Compound & Space group & Case & Functional & Remark & Result \\
\hline
monoclinic HfO2 & P21/c & C on O's site next to Ti on Hf's site, in its lowest form at each charge & r2SCAN & not checked against measurements & minimum eigenvalue of the elastic dipole tensor P(q = +4), electron chemical potential at the VBM (positive for a defect that expands the host) -2.0 eV; second-largest principal value of the elastic dipole tensor P$_{ij}$ at q = +4 with the Fermi level at the valence band edge (positive sign for expansion) 5.0 eV; maximum principal elastic dipole, charge +4, E$_{F}$ − E$_{VBM}$ = 0 (positive for expansion) 11.1 eV \\
gaseous AlEt3 & - & name: triethylaluminium & binary-encounter-Bethe (BEB) theory on Hartree-Fock orbitals with an ωB97M-V threshold & not checked against measurements & Maxwell-averaged electron ionisation rate coefficient ⟨σv⟩ at T$_{e}$ = 2 eV 6.1e-16 m³/s; Maxwell-averaged electron ionisation rate coefficient ⟨σv⟩ at T$_{e}$ = 3 eV 4.5e-15 m³/s; Maxwell-averaged electron ionisation rate coefficient ⟨σv⟩ at T$_{e}$ = 5 eV 2.8e-14 m³/s; Maxwell-averaged electron ionisation rate coefficient ⟨σv⟩ at T$_{e}$ = 10 eV 1.5e-13 m³/s \\
Os & P6$_{3}$/mmc & unsupported (10$\bar{1}$0) film with a thickness of 0.71 nm, made, 6 atomic layers, both faces Os-terminated and cut 0.79 Å above the next layer, 300 K, current along [0001] & r2SCAN & not checked against measurements; magnetic here, unlike the bulk, perhaps spuriously; functionals differ widely on its moments & ballistic electrical conductance per unit transverse length 11.5 G₀/nm; ballistic conductance per unit cross-sectional area 1.25 ×10¹⁵ S/m²; ballistic conductance per area normalized to the bulk value 0.871; bulk-normalized conductivity (CRTA, same τ as bulk) 0.456; majority-spin ballistic conductance fraction G$_{maj}$/(G$_{maj}$ + G$_{min}$) 51 % \\
MeCpH adsorbed on Pt(111) & - & MeCpH: 1-methylcyclopentadiene & r²SCAN+rVV10//rev-vdW-DF2 & the same calculation in rev-vdW-DF2 missed its lab check on binding energies & Gibbs adsorption energy within the harmonic approximation at 200 °C and 10 Pa -1.41 eV; Gibbs adsorption energy within the harmonic approximation at 300 °C and 10 Pa -1.11 eV; Gibbs adsorption energy within the harmonic approximation at 400 °C and 10 Pa -0.80 eV \\
glassy InGaZnO$_{4}$ & - & O atom (neighbours Ga at 1.81 Å (which has 4 O), In at 2.06 Å (6 O), In at 2.10 Å (5 O)), defect-free, quenched sample 8 & HSE06 ΔSCF on r²SCAN geometries & not checked against measurements; a learned potential made the glass & O 1s XPS binding energy shift vs. the mean over O atoms in the defect-free film -0.26 eV \\
amorphous Al2O3 with 7.2 OH per nm² & - & reaction [C11H19O2]* + Mo(CO)6 → [C11H19O2]Mo(CO)5* + CO at a full inhibitor layer of 2,2,6,6-tetramethyl-3,5-heptanedione (enol) (bound by Hthd + OH* → C11H19O2* + H2O; 1.8 per nm²), less one molecule per cell,, 1.11 nm² cell & r²SCAN+rVV10 & one patch of a glass that a learned potential made; the slab has a lower form & atoms-in-molecules (AIM) charge of the reacting O atom at the transition state -1.26 e; atoms-in-molecules (AIM) charge of the reacting Mo atom at the transition state 1.44 e; atoms-in-molecules (AIM) charge of the reacting C atom at the transition state 1.16 e \\
gas-phase reaction Hf(tBu)Cl3 → HfHCl3 + Me2C=CH2 & - & - & ωB97M-V//PBE0-D3(BJ) & not checked against measurements & ΔH‡_298K for a single step 128.4 kJ mol⁻¹; Δ‡G (one step, 298 K, 1 bar) 129 kJ mol⁻¹; Δ‡G (one step, 500 K, 1 bar) 129 kJ mol⁻¹; Δ‡G (one step, 700 K, 1 bar) 128 kJ mol⁻¹ \\
amorphous ternary oxide containing gallium and zinc in a mole ratio of 5 to 1 & - & O atom (bonded to 2 Ga and 1 Zn; 2.82 Å from the defect) at an O vacancy (charge +2; the missing O was bonded to 1 Ga and 2 Zn; nearest metals Ga at 2.3 Å, Zn at 2.9 Å, Ga at 2.9 Å, Zn at 2.9 Å and Ga at 3.3 Å) & HSE06 on r²SCAN geometries & such values missed their lab check; a learned potential made the glass; the sign means little, as η is near 1 & ¹⁷O QCC (C_Q) 4.93 MHz \\
zinc-blende InP & F-43m & Pt on In's site & G0W0@r²SCAN + r²SCAN+rVV10 relaxation energies & spin-orbit coupling matters here, and is left out; less sure for a partly filled d or f shell; a doubtful quasiparticle; not converged with the cell's size; not checked against measurements & E(0/-) - E$_{VBM}$ 0.95 eV \\
Cl-terminated Si$_{0.5}$Ge$_{0.5}$(100)-(2×1) (one Cl per dimer atom) & - & SiH2Cl2 adsorbed, 1.22 nm² cell & ωB97M-V//r²SCAN+rVV10 & not checked against measurements; one random arrangement of the alloy & non-dissociative adsorption energy (negative if bound) -0.28 eV \\
gas-phase reaction NbH3Cp2 → NbH3Cp + Cp & - & - & CCSD(T)//PBE0-D3(BJ) & not checked against measurements & Δ$_{r}$H(298 K) 485.0 kJ mol⁻¹ \\
bare W(110) & - & N atom (in C2H6N; bonded to 2 C, and to 2 W of the surface; one of 2 alike) of reacted Sn(NMe2)4 (split into C4H12N2Sn (on W) and 2 × C2H6N (on W)), coverage 0.88 per nm² & r²SCAN ΔSCF on r²SCAN+rVV10 geometries & not checked against measurements; other products may be lower & N 1s core-level shift (CLS) from N bonded to 2 C and one Sn in the isolated Sn(NMe2)4 molecule, aligned to the vacuum level by adding the adsorbate-free slab's work function 0.08 eV; ΔE$_{initial}$(N 1s) relative to N bonded to 2 C and Sn in Sn(NMe₂)₄(g), after adding the work function Φ of the adsorbate-free surface 2.38 eV; final-state (screening) part of the N 1s shift (relative to N bonded to 2 C and Sn in gaseous Sn(NMe2)4, after adding the adsorbate-free surface's work function) -2.30 eV \\
Cl-covered Ge(001)-2×1 & - & reaction SiCl2(g) + Cl* → SiCl3* (insertion in a surface bond) at a surface Ge atom, 2.56 nm² cell & transition-state theory on HSE06-D3(BJ)//r²SCAN+rVV10 & not checked against measurements & log10 of the gas-surface reaction rate in s⁻¹ per free site at a reactant gas pressure of 1 Torr and 300 °C 3.0; log10 of the gas-surface reaction rate in s⁻¹ per free site at a reactant gas pressure of 1 Torr and 400 °C 2.8; log10 of the gas-surface reaction rate in s⁻¹ per free site at a reactant gas pressure of 1 Torr and 500 °C 2.6; common logarithm of the rate constant in s⁻¹ for the adsorbed reactant to cross the barrier at 300 °C 10.9; common logarithm of the rate constant in s⁻¹ for the adsorbed reactant to cross the barrier at 400 °C 11.0; common logarithm of the rate constant in s⁻¹ for the adsorbed reactant to cross the barrier at 500 °C 11.1 \\
amorphous SiO$_{2}$ with a surface OH density of 4.1 nm⁻² & - & etch step (*O)3Si(OH) + H2O(g) + NH3(g) → (*O)2Si(OH)2 + *OH + NH3(g) (H2O breaking the Si-O back bond, with NH3 as the proton's relay), at the Si that starts bonded to O at 1.59, O at 1.62, O at 1.64 and O at 1.65 Å, whose 1.62 Å bond breaks, 1.45 nm² cell & r²SCAN+rVV10 & one patch of a glass that a learned potential made; one site of one small amorphous model; the saddle covers only part of the step; the surface is metastable, as it has a lower form & ZPE correction to E$_{a}$ (adsorbed state → TS) -0.06 eV; transition-state ZPVE relative to that of the separated reactants 0.12 eV \\
bare Cu(111) versus methylated amorphous SiO2 (a model of SiOCH), with 2.8 Si-CH3 and 1.4 OH per nm² & - & initial uptake of RuO4 after the inhibitor diethyl sulfide (100 Pa; a full layer wherever it stays), precursor at 10 Pa & transition-state theory on rev-vdW-DF2//r²SCAN+rVV10 (no better than guessing on published processes) & this method missed its lab check on sticking probabilities; first steps on ideal surfaces, not a film's selectivity; one patch of a glass that a learned potential made; the slab may have a lower form; this approach missed its lab check on selectivity; uptake on Cu(111) is rough; uptake on SiOCH may be too low & log10 of the uptake selectivity for Cu(111) over SiOCH (ratio of rates) at 150 °C 13.8; log10 of the uptake selectivity for Cu(111) over SiOCH (ratio of rates) at 250 °C 11.9; log10 of the uptake selectivity for Cu(111) over SiOCH (ratio of rates) at 350 °C 10.6 \\
amorphous Al$_{2}$O$_{3}$ MIM capacitor with Mo(110) electrodes & - & model's 3 Mo atoms bonded to seven Mo and two O in the electrode in a stack & PBEsol on r²SCAN geometries & atoms' shifts narrowly missed their lab check; one small model of the interface; the stack has a lower, rebuilt form & mean initial-state Mo 3d binding energy shift relative to the electrode-interior average 0.28 eV; lowest molybdenum 3d core-level binding-energy shift (initial state) from the average over the interior of the electrode 0.22 eV; max. initial-state Mo 3d BE shift vs. the mean BE inside the electrode 0.32 eV \\